- Cs8Cu6ReF18 [Fm-3m]: r²SCAN+U modulus of rigidity 1 GPa, Young's modulus E 3 GPa
- Ti4MnGaAl2 [P4/mmm]: r2SCAN meta-GGA modulus of rigidity 57 GPa, Young's modulus E 145 GPa
- TmTe [Fm-3m]: r2SCAN meta-GGA modulus of rigidity 23.9 GPa, Young's modulus E 65 GPa
- V2O5 [C2/c]: r²SCAN+rVV10 modulus of rigidity 26 GPa, Young's modulus E 62 GPa
- Ti4SiN2 [Cmcm]: r2SCAN meta-GGA modulus of rigidity 118 GPa, Young's modulus E 297 GPa
- ZrTi3CrMn3Fe4 [Cm]: r2SCAN meta-GGA modulus of rigidity 82 GPa, Young's modulus E 197 GPa
- LiSr2BrO6 [Fm-3m]: r2SCAN meta-GGA modulus of rigidity 66 GPa, Young's modulus E 163 GPa
- Fr3NaPt2BiSb3 [Pm]: r²SCAN+rVV10 modulus of rigidity 6 GPa, Young's modulus E 16 GPa
- Mg6Mo2O9 [P-1]: r²SCAN+U modulus of rigidity 113 GPa, Young's modulus E 275 GPa
- Si2OI6 [R-3]: r2SCAN meta-GGA modulus of rigidity 1 GPa, Young's modulus E 3 GPa
- Mn4TiTc3O12 [R3c]: r²SCAN+U modulus of rigidity 83 GPa, Young's modulus E 219 GPa
- LaYCo2C2 [P-4m2]: r2SCAN meta-GGA modulus of rigidity 50 GPa, Young's modulus E 133 GPa
- BaYZr2O5N [P1]: r2SCAN meta-GGA modulus of rigidity 77 GPa, Young's modulus E 198 GPa
- V2FeB2 [P4/mbm]: r2SCAN meta-GGA modulus of rigidity 203 GPa, Young's modulus E 483 GPa
- NiCoMnMo4B7N7Se2S6Cl6 [P-3]: r²SCAN+rVV10 modulus of rigidity 32 GPa, Young's modulus E 81 GPa
- La5Mn3N8 [Pmmm]: r2SCAN meta-GGA modulus of rigidity 86 GPa, Young's modulus E 216 GPa